iridium in R-3m, (11-20) face, film thickness 10.8 Å / HISS / WF 4.9 eV [experiment: Ir (phase not stated): work function = 5.4 eV (value at 0 K, vacuum thermionic emission)]
praseodymium oxytelluride in I4/mmm, (101) face, film thickness 7.6 Å / PBEsol+SOC / WF 2.2 eV
strontium indium phosphide (SrInP) in Pnma, (100) face, film thickness 14.8 Å / DFT (r2SCAN) / WF 4.0 eV
Y2RhSn intermetallic in P2_1/m, (010) face, film thickness 5.8 Å / TM / WF 3.4 eV
Sc2PtPdGa4 in Amm2, (010) surface, 8.4 Å film / DFT (PBEsol) / WF 4.4 eV
Sc3Au2Cu intermetallic in P4/mmm, (101) face, film thickness 6.3 Å / hybrid DFT (HSE06) / WF 3.4 eV
rubidium potassium nitride (RbKN4) in C2/m, (010) face, film thickness 4.4 Å / DFT (LDA) / WF 1.7 eV
Co2PtNi2 in C2/m, (001) surface, 12.1 Å film / DFT (PBEsol) / WF 4.3 eV